Q: What does MACE-MPA-0 (machine-learned potential) give for GeNbAsO₆ in P312 (remark: without LO-TO splitting)?
A: The highest phonon wavenumber at q = 0 (without LO–TO splitting) is 667 1/cm.

Q: What does r²SCAN give for AlInSb₂ in P3m1 (-0.75% uniaxial strain parallel to [112̄0]) (remark: without LO-TO splitting)?
A: The highest phonon wavenumber at q = 0 (without LO–TO splitting) is 311 1/cm.

Task: estimate the r²SCAN result for δ-YH₂ (remark: without LO-TO splitting).
Answer: highest phonon wavenumber at q = 0 (without LO–TO splitting) 1133 1/cm

Task: estimate the PET-OMat-S+D3(BJ) (machine-learned potential) result for ZrSnS₂Se₂ in P3̄m1 (remark: without LO-TO splitting).
Answer: highest phonon wavenumber at q = 0 (without LO–TO splitting) 338 1/cm